{"compound": "FrTl2Cl3", "space_group": "I4/mmm", "method": "r2SCAN+rVV10 shifted to the HSE06 gap", "RI (long-wavelength limit)": 1.89, "ε_∞": 3.57, "real part of the complex refractive index at 589 nm": 1.95, "birefringence Δn at long wavelengths": 0.023, "birefringence value (Δn) at λ = 589 nm": 0.022, "Abbe number (ν_d)": 21}
{"compound": "GeOSe", "space_group": "P-4", "method": "r2SCAN shifted to the HSE06 gap", "RI (long-wavelength limit)": 2.25, "ε_∞": 5.05, "real part of the complex refractive index at 589 nm": 2.38, "birefringence Δn at long wavelengths": 0.090, "birefringence value (Δn) at λ = 589 nm": 0.131, "direct absorption edge (α = 1 μm⁻¹) [eV]": 2.78}